Computed values

CsCNSe (Pnma) by rSCAN (remark: doubtful: it includes the strain energy of another functional's geometry) => ΔE_f -0.48 eV/atom
α-nickel molybdate by r²SCAN+rVV10 (remark: doubtful: it includes the strain energy of another functional's geometry) => ΔE_f -1.86 eV/atom; vs measured: formation enthalpy = -251.3 kcal/mol (298 K)
TiCuGe (Pnma) by PET-MAD-S 1.6 (machine-learned potential) => ΔE_f -0.48 eV/atom
Ta2CoNi5Al4 (I4/mmm) by HSE => ΔE_f -0.46 eV/atom
cubic CaZrF6 (Fm-3m) by GGA-PBEsol => ΔE_f -3.85 eV/atom
VTaSi (P-62m) by SevenNet-l3i5 (machine-learned potential) => ΔE_f -0.56 eV/atom
Zn4CuIr3 (I4/mmm) by SG4 (remark: doubtful: it includes the strain energy of another functional's geometry) => ΔE_f -0.14 eV/atom
PbCoRuO6 (P312) by GGA-PBEsol => ΔE_f -1.04 eV/atom
Be4SbAsN6 (Cm) by PET-OMat-S (machine-learned potential) => ΔE_f -0.50 eV/atom
NbBi2NaO6 (P2_1/c) by HSE => ΔE_f -1.80 eV/atom
SnPt8 (I4/mmm) by HSE (remark: doubtful: it includes the strain energy of another functional's geometry) => ΔE_f -0.24 eV/atom
SnCu4GeTe6 (Cm) by GGA-PBEsol => ΔE_f -0.08 eV/atom